Formula  Space group  System  Functional  Remark  Result
rhombohedral BaTiO3  -  substitutional iron impurity at the titanium site (FeTi)  DD-RSH-CAM  less sure for a partly filled d or f shell; this method missed its lab check  (+1/−1) thermodynamic transition level above the valence band edge 1.23 eV; (+1/−1) thermodynamic transition level below the conduction band edge 3.96 eV; (−1/−2) thermodynamic transition level above the valence band edge 3.66 eV; (−1/−2) thermodynamic transition level below the conduction band edge 1.53 eV
adsorbed Ru(CO)2 on Ru(0001) with preadsorbed N at 3.9 atoms/nm²  -  simulation cell of 1.02 nm² in the surface plane  RPBE//rev-vdW-DF2  the same calculation in rev-vdW-DF2 missed its lab check on clean surfaces; a ligand is bound by another atom than usual; the search may have missed a lower arrangement of the layer  shift in adsorption energy vs. the clean surface (positive if weaker) 0.01 eV
Si(100)-(2×1) with a monolayer of hydrogen (one H on every dimerized Si)  -  reaction Si-H* + MgCp2 → Si-C5H5* + MgH(C5H5) (ligand's swap with surface hydrogen), periodic cell with a 1.18 nm² cross section  r2SCAN+rVV10  -  newly formed Si–C bond distance in the final state 1.93 angstrom
Y3Al5O12 garnet  -  substitutional chromium impurity at the yttrium site (CrY)  r²SCAN  this charge state isn't settled  net atomic charge of Cr from Bader analysis, defect charge state +3 2.17 e
the reaction MoOBr* → MoBr* + O* on Si-terminated hexagonal MoSi2(10-11)  -  -  optB88-vdW//rev-vdW-DF2  the same calculation in rev-vdW-DF2 missed its lab check  activation energy from the adsorbed reactant 0.42 eV
bare Ge(100), with buckled dimers (p(2×2))  -  intact adsorbed O2, coverage 0.78 per nm²  r2SCAN on r2SCAN+rVV10 geometries  at best metastable, as a reacted form is lower  vacuum level with the adsorbate relative to that of the adsorbate-free surface 0.50 eV
clean α-quartz SiO2(0001), its surface capped by siloxane (Si-O-Si) bridges  -  gain peak (mostly the antisymmetric C-H stretch of CH3 bonded to Si) in the infrared difference spectrum (after less before, reacting groups only, field normal to the surface, 20 cm-1 line width) of the step SiMe3(NMe2) → SiMe3* + NMe2*, lateral cell size 1.4 nm²  r2SCAN+rVV10  not checked against measurements; the product may have lower forms  IR intensity gain per cell, expressed as a single line of equal peak height 16 km/mol
interstitial H near the interface of Al2O3 on cation-terminated In0.5Ga0.5As(001)  -  0.4 Å into the amorphous Al2O3 from interface 1, the upper cation-terminated (001) face of In0.5Ga0.5As against Al2O3, bonded to 1 O at charge +1, bonded to 1 In at charge -1  HSE06  one site in one model; one charge is only metastable; includes a wider rearrangement of the stack; the H stays a proton, with its electrons on the stack's own atoms; not converged with the cell's size; a charge may be bound only by the small cell; this method missed its lab check; includes rebonding  1D configuration coordinate offset ΔQ, charge states 0/-1 22.5 amu^½ Å
interstitial O near the interface of amorphous HfO2 on amorphous InGa3Zn2O8  -  4.1 Å into the amorphous HfO2 from interface 2, bonded to 2 Hf + 1 O at charge 0, bonded to 5 Hf at charge -2  HISS  one site in one model; shallow levels aren't counted; its depth differs with its charge  stable charge state at the a-InGa3Zn2O8 VBM 0.00 e; stable charge state with the Fermi level at the conduction band minimum of a-InGa3Zn2O8 -2 e
wurtzite ZnO  P63mc  Na on Zn's site next to S on O's site, charge 0, spin 1/2, about C3v symmetry, nucleus: O with 4 Zn at 1.96 to 1.98 Å, 3.21 Å from the atom with the most spin, mean of 3 alike  r2SCAN on HSE06 geometries  this charge is never the stable one  site spin magnetisation (Voronoi-cell integration) 0.047 electrons
zinc-blende GaAs  F-43m  Ga on As's site next to S on As's site, charge 0, spin 1/2, about C1 symmetry, nucleus: As with 4 Ga at 2.45 to 2.51 Å, 3.95 Å from the atom with the most spin  PBEsol on HSE06 geometries  sensitive to the k-mesh; the sign means little, as η is near 1  C_Q(⁷⁵As) -13.1 MHz
vapor-phase SiH2 insertion into a bond of IrH(PF3)4 producing Ir(SiH3)(PF3)4  -  -  ωB97X-D3(BJ)  -  length of the reacting Ir–H bond in the first reactant 1.63 angstrom; MBO of the reacting Ir–H bond in reactant 1 0.72; net charge on the Ir atom in reactant 1 by Hirshfeld partitioning -0.23 e